{"compound": "CdCs2Te2O6", "space_group": "R-3m", "method": "SevenNet-0+D3(BJ) (machine-learned potential)", "E_form [eV per atom]": -1.42}
{"compound": "ordered MgS0.25Se0.5Te0.25", "space_group": "Cm", "method": "DFT-LDA", "electron effective mass [mₑ]": 0.19}